First-principles data

PBEsol gives the (11-20) surface of CoCu2Al3 (space group P3m1) (6.8 Å film) a density of states within about 0.2 eV of the Fermi level of 0.594 states/eV per atom and a largest spin moment on one atom of 1.095 μB. r2SCAN+rVV10 gives the (110) surface plane of Ti3Fe2Pd (space group P4/mmm, tetragonal) (8.1 Å film) a density of states within about 0.2 eV of the Fermi level of 0.753 states/eV per atom. MS1 predicts that the (110) surface plane of ordered Ba0.5Sr0.5Al (space group Cmcm, orthorhombic) (13.1 Å film) has a density of states within about 0.2 eV of the Fermi level of 0.876 states/eV per atom. LDA gives the (0001) surface plane of Ca3WN3 (space group P63/m, hexagonal) (5.0 Å film) a density of states within about 0.2 eV of the Fermi level of 0.648 states/eV per atom. r²SCAN predicts that the (10-10) surface plane of Pd2Te3 (space group P-3m1, trigonal) (14.2 Å film) has a density of states within about 0.2 eV of the Fermi level of 0.322 states/eV per atom. r2SCAN+rVV10 predicts that the (111) surface plane of RhNi3 (space group Pm-3m, cubic) (4.1 Å film) has a density of states within about 0.2 eV of the Fermi level of 1.041 states/eV per atom, a spin polarisation near the Fermi level of -71.33 %, a largest spin moment on one atom of 0.975 μB and an orbital moment of the most magnetic element of 0.085 μB. LDA gives the (100) surface plane of ordered Mg0.6Zn0.4 (space group Immm, orthorhombic) (8.8 Å film) (remark: doubtful) a density of states within about 0.2 eV of the Fermi level of 0.474 states/eV per atom. r²SCAN predicts that IrAuSn4 (space group P4/mmm, tetragonal) has a density of states within about 0.2 eV of the Fermi level of 0.338 states/eV per atom. PBEsol predicts that B2 DyCd has a density of states within about 0.2 eV of the Fermi level of 5.144 states/eV per atom, a mean Fermi velocity of 0.840 10⁵ m/s, a spin polarisation near the Fermi level of -83.14 % and a largest spin moment on one atom of 4.627 μB. r²SCAN predicts that the (11-20) surface plane of La2YSc (space group R3m, rhombohedral) (5.3 Å film) has a density of states within about 0.2 eV of the Fermi level of 1.855 states/eV per atom. r²SCAN gives the (001) surface plane of PdNi4S8 (space group F-43m, cubic) (14.2 Å film) a density of states within about 0.2 eV of the Fermi level of 0.490 states/eV per atom. r²SCAN predicts that the (110) surface plane of Fe5Pt4Pd (space group P4/mmm, tetragonal) (5.7 Å film) has a density of states within about 0.2 eV of the Fermi level of 0.720 states/eV per atom, a spin polarisation near the Fermi level of -62.88 % and a largest spin moment on one atom of 3.512 μB. HSEsol predicts that the (0001) surface of CaAu3Zn3 (space group P63/m) (10.5 Å film) (remark: doubtful) has a density of states within about 0.2 eV of the Fermi level of 0.256 states/eV per atom. PBEsol+SOC predicts that the (010) surface plane of VNiSi (space group Pnma, orthorhombic) (3.5 Å film) has a density of states within about 0.2 eV of the Fermi level of 0.927 states/eV per atom, a largest spin moment on one atom of 0.681 μB and a largest orbital moment on one atom, in size of 0.011 μB. r²SCAN predicts that the (110) surface of FeCo4Al3 (space group P4/mmm) (6.0 Å film) has a density of states within about 0.2 eV of the Fermi level of 0.490 states/eV per atom, a spin polarisation near the Fermi level of -20.49 % and a largest spin moment on one atom of 3.131 μB. PBEsol predicts that the (110) surface plane of Sc2SbTe (space group P4/mmm, tetragonal) (11.6 Å film) has a density of states within about 0.2 eV of the Fermi level of 0.543 states/eV per atom.